Crystal	Symmetry	Functional	Static index of refraction (electronic only)	High-frequency dielectric constant ε∞	Refractive index at a wavelength of 589 nm	Static electronic birefringence	Birefringence at 589 nm	Absorption threshold for vertical transitions at α = 1 μm⁻¹ [eV]
rubidium sodium selenide (Rb₃NaSe₂)	Ibam, no. 72	r²SCAN+rVV10 shifted to the HSE06 gap	1.90	3.60	2.00	0.025	0.037	2.89